Computed values

| formula | symmetry | case | functional | remark | result | observed |
|---|---|---|---|---|---|---|
| hexagonal Ti2Al3C4 | P63/mmc, #194 | - | LAK | - | density of states within about 0.4 eV of the Fermi level 0.151 states/eV per atom | - |
| ScHfCo2 | Pm-3m | - | DFT (PBE) | - | density of states within about 0.4 eV of the Fermi level 0.541 states/eV per atom; spin polarisation near the Fermi level 24.11 %; largest spin moment on one atom 0.837 μB; energy relative to the Fm-3m order -6.655 meV/atom | - |
| orthorhombic CoWP | Pnma, #62 | at 6 GPa | r2SCAN meta-GGA | - | density of states within about 0.4 eV of the Fermi level 0.545 states/eV per atom | - |
| cubic Fe13Sn3 | Pm-3m, #221 | - | TPSS | - | density of states within about 0.4 eV of the Fermi level 0.820 states/eV per atom; spin polarisation near the Fermi level -28.03 %; largest spin moment on one atom 2.641 μB | - |
| trigonal SnSi7C4Ge4 | P3m1, #156 | - | GFN1-xTB (tight binding) | - | density of states within about 0.4 eV of the Fermi level 0.171 states/eV per atom | - |
| monoclinic InCuO | C2/c, #15 | at 10 GPa | DFT-LDA | doubtful: the average over energy may be far from the value at the Fermi level itself, and can even change the other way | density of states within about 0.4 eV of the Fermi level 0.201 states/eV per atom | - |
| skutterudite EuOs4Sb12 | - | - | DFT (PBE) | doubtful | density of states within about 0.4 eV of the Fermi level 0.567 states/eV per atom; spin polarisation near the Fermi level 27.66 % | - |
| tetragonal HfTiN2 | P4/mmm, #123 | - | DFT (PBEsol) | - | density of states within about 0.4 eV of the Fermi level 0.375 states/eV per atom | - |
| tetragonal AuGaTe2 | I4/mcm, #140 | on the lattice of InGaTe2 | DFT (PBEsol) | - | density of states within about 0.4 eV of the Fermi level 0.876 states/eV per atom | - |
| NaGe5 | P-421m | -2% uniaxial strain along [110] | r²SCAN+rVV10 | - | density of states within about 0.4 eV of the Fermi level 0.177 states/eV per atom | - |
| cubic chromium disulfide (CrS2) | Fd-3m, #227 | - | DFT-LDA | - | density of states within about 0.4 eV of the Fermi level 0.675 states/eV per atom; spin polarisation near the Fermi level 77.28 %; largest spin moment on one atom 2.441 μB | - |
| rhombohedral iron palladium (FePd) | R-3m, #166 | spins alternating (10-11) planes | DFT (PBEsol) | - | density of states within about 0.4 eV of the Fermi level 1.205 states/eV per atom; largest spin moment on one atom 2.744 μB; energy relative to the ferromagnetic start 119.1 meV per Fe atom | FePd (CuAu type, P4/mmm): ordered moment 2.9 μB (for Fe, ordered state) |
| tetragonal W2GeSi3 | I41md, #109 | +2% uniaxial strain along [001] | DFT-LDA | - | density of states within about 0.4 eV of the Fermi level 0.183 states/eV per atom; energy relative to the unstrained cell 7.688 meV/atom; uniaxial stress, positive in tension 8.800 GPa | - |
| rhombohedral elemental antimony | - | - | DFT (PBE) | doubtful | density of states within about 0.4 eV of the Fermi level 0.144 states/eV per atom | - |
| trigonal In3B3N5P | P3m1, #156 | - | TPSS | - | density of states within about 0.4 eV of the Fermi level 0.170 states/eV per atom | - |
| rhombohedral Sn3Si4C3Ge4 | R3m, #160 | at 2 GPa | DFT-LDA | - | density of states within about 0.4 eV of the Fermi level 0.282 states/eV per atom | - |